Computed values

| Formula | Symmetry | Functional | Remark | Formation energy [eV atom⁻¹] |
|---|---|---|---|---|
| In<sub>5</sub>GaAsPSb<sub>4</sub> | No. 8 | DFT (LDA) | doubtful: it includes the strain energy of another functional's geometry | -0.1 |
| ordered Mg<sub>0.25</sub>Zn<sub>0.75</sub>Te<sub>0.25</sub>S<sub>0.5</sub>Se<sub>0.25</sub> | No. 38 | optB88-vdW | - | -0.9 |